Ga2Al2PAs3 [Cm] (uniaxial [100] strain of +2%) was studied in GGA-PBE, where its average electron effective mass equals 0.09 m_e.
Within GGA-PBE, yttrium orthotantalate [P-4m2] (under an applied pressure of 4.5 GPa) (remark: doubtful) is found to have an average electron effective mass of 0.66 m_e.
Within SCAN, NaHSn2O5 [Cm] (on the lattice of NaHZr2O5) is found to have an average electron effective mass of 0.27 m_e.
Within revPBE, MnSnO4 [Cmmm] (remark: doubtful: the gap is so narrow that the bands may be inverted) is found to have an average electron effective mass of 0.36 m_e.